First-principles data

formula; case; theory; remark; result
α-quartz SiO2(0001) slab at a geminal hydroxyl coverage of 9.7 OH/nm²; etch step (*O)2SiCl2 + Cl2(g) → (*O)SiCl3 + *OCl (Cl2 breaking the Si-O back bond), cell area 1.44 nm²; r²SCAN+rVV10; not checked against measurements; "reactant adsorption energy (negative if bound) -0.31 eV; product energy minus the sum of the isolated reactant energies 2.07 eV"
bare (100) facet of TiN; "etch step *NH + HBr(g) → Br (on 1 Ti) + *NH-H (HBr splitting its H-Br bond; once the site has reacted with 1 HBr), 1.16 nm² supercell"; rev-vdW-DF2//r²SCAN+rVV10; not checked against measurements; "adsorption energy before reaction (negative if bound) -0.65 eV; reaction energy with the separated reactants as the zero of energy -0.55 eV"
2×1-reconstructed clean Si(001); reaction SnH4(g) → SnH3* + H* (dissociative adsorption) at the two atoms of one dimer (bare Si and bare Si), 2.36 nm² supercell; r²SCAN+rVV10; not checked against measurements; "adsorption energy before reaction (negative if bound) -0.70 eV; reaction energy with the separated reactants as the zero of energy, to the product -2.60 eV"
hydroxylated monoclinic-phase HfO2 (-111), OH site density 2.3 per nm² terminal plus 2.3 per nm² bridging; reaction O-H* + MoF6 → O-MoF5* + HF (first ligand exchange), 1.31 nm² supercell; ωB97M-V//r²SCAN+rVV10; "not checked against measurements; other bonds change too"; "adsorption energy before reaction (negative if bound) -2.84 eV; reaction energy from separated reactants to separated products -3.03 eV; ΔE_rxn from the separated reactants to the adsorbed products, prior to desorption -2.62 eV"